{"compound": "KYIn2Cl6", "space_group": "R3, rhombohedral", "system": "neutral vacancy on the chlorine sublattice (V_Cl) (site 1 of 2), relative to the pure elements, supercell of 30 atoms", "method": "r2SCAN meta-GGA", "formation energy E_f [eV]": 4.20}
{"compound": "Sc6AgTe2", "space_group": "P-62m, hexagonal", "method": "PET-OMat-S (machine-learned potential)", "remark": "without LO-TO splitting", "highest phonon wavenumber at q = 0 (without LO–TO splitting) [cm-1]": 218}
{"compound": "HfTi2N", "space_group": "Cmmm", "system": "(100) surface, 9.1 Å film", "method": "MACE-MPA-0 (machine-learned potential)", "surface formation energy [J m-2]": 1.63}
{"compound": "MnPd7", "space_group": "Fm-3m, cubic", "system": "substitutional copper on the palladium site (Cu_Pd) (next to 12 Pd), 1 of 28 replaced", "method": "DFT (PBEsol)", "remark": "not the ground state; doubtful", "total spin moment per cell [Bohr magnetons]": 22.45}
{"compound": "(100) LaTl5Te4 surface", "space_group": "C2/m, monoclinic", "system": "9.9 Å thin film", "method": "HSE12", "E_vac − E_CBM [eV]": 2.36}
{"compound": "CaGa4O7", "space_group": "C2/c", "system": "W substituting for Ga (site 2 of 2), 1 in 8", "method": "PBE0", "calculated width of the largest electronic gap close to E_F [eV]": 3.187, "calculated highest occupied to lowest unoccupied eigenvalue gap [eV]": 1.967, "total spin moment per cell [Bohr magnetons]": 1, "maximum atom-resolved spin moment [Bohr magnetons]": 0.463}
{"compound": "ZnSb2", "space_group": "P21/c", "system": "(100) surface, 9.8 Å film", "method": "HSE06 hybrid DFT", "surface formation energy [J m-2]": 0.25}
{"compound": "Mg3Zn3S4Se2", "space_group": "Cm, monoclinic", "system": "neutral vacancy on the zinc sublattice (V_Zn) (site 2 of 3), relative to the pure elements, supercell of 36 atoms", "method": "r2SCAN+rVV10", "formation energy E_f [eV]": 4.13}
{"compound": "MnRh", "space_group": "Pm-3m", "measured": "MnRh (tetragonal CuAu (L1_0) type, P4/mmm): ordered moment 2.3 μB (for Mn, 77 K, neutron diffraction)", "method": "DFT-LDA", "average DOS within approximately ±0.4 eV of the Fermi level [states/eV per atom]": 0.873, "near-E_F spin polarization [%]": 54.45, "maximum atom-resolved spin moment [Bohr magnetons]": 3.240}
{"compound": "Pt3Ni4", "space_group": "R3m, rhombohedral", "method": "MEAM (force field)", "remark": "without LO-TO splitting", "highest phonon wavenumber at q = 0 (without LO–TO splitting) [cm-1]": 284}
{"compound": "Fe2Al3Si", "space_group": "Fd-3m, cubic", "method": "DFT-LDA", "average DOS within approximately ±0.4 eV of the Fermi level [states/eV per atom]": 0.588}
{"compound": "RbBaHgBi", "space_group": "F-43m, cubic", "method": "HSE03", "electron effective mass m* [m₀]": 0.18}
{"compound": "(010) Zr2IrZn surface", "space_group": "P21/m, monoclinic", "system": "8.6 Å thin film", "method": "SG4", "calculated energy gap [eV]": 0.00}
{"compound": "W2B3", "space_group": "Imm2", "method": "MS-PBEl", "average DOS within approximately ±0.2 eV of the Fermi level [states/eV per atom]": 0.256}
{"compound": "(110) Fe3RhCo2 surface", "space_group": "P4/mmm, tetragonal", "system": "4.0 Å thin film", "method": "HISS", "net magnetic moment μ [μ_B/atom]": 2.48}
{"compound": "HfBiTe", "space_group": "R-3m, rhombohedral", "system": "2D sheet, 2L", "method": "optB88-vdW", "average DOS within approximately ±0.2 eV of the Fermi level [states/eV per atom]": 0.469}
{"compound": "calcium fluoride (CaF2)", "space_group": "P-62m, hexagonal", "system": "neutral vacancy on the fluorine sublattice (V_F) (11-fold site), 54-atom supercell, Ca-rich conditions", "method": "HSE06 hybrid DFT", "formation energy E_f [eV]": 0.70}
{"compound": "PbBi2Po4", "space_group": "R-3m, rhombohedral", "system": "2D sheet, layer number N = 1", "method": "DFT-LDA", "electron effective mass m* [m₀]": 0.05}
{"compound": "ScCu5", "space_group": "P6/mmm, hexagonal", "method": "DFT-LDA", "average DOS within approximately ±0.4 eV of the Fermi level [states/eV per atom]": 0.582}
{"compound": "VTaO4", "space_group": "P21/c", "method": "r2SCAN meta-GGA", "net magnetic moment μ [μ_B/atom]": 0.33}
{"compound": "cobalt (Co)", "system": "slab model of the (0001) surface, thickness of about 10 Å, with substitution of the outermost Co by Ir", "method": "DFT (PBEsol)", "mean nearest-neighbour distance [Å]": 2.437, "thickness excluding van der Waals radii [Å]": 8.251, "shortest interatomic distance between a substituted site and the remainder of the film [Å]": 2.578}
{"compound": "LaRu2Ga2", "space_group": "I4/mmm", "system": "Pd substituting for Ru, 1 in 10", "method": "BEEF-vdW", "average DOS within approximately ±0.4 eV of the Fermi level [states/eV per atom]": 0.671}
{"compound": "Au3Ag3Al2", "space_group": "P-62m", "method": "MS-PBEl", "remark": "doubtful: it includes the strain energy of another functional's geometry", "enthalpy of formation [eV atom⁻¹]": -0.30}
{"compound": "(110) Mo4Cr surface", "space_group": "I4/m, tetragonal", "system": "14.6 Å thin film", "method": "r2SCAN+rVV10", "work function φ [eV]": 4.07}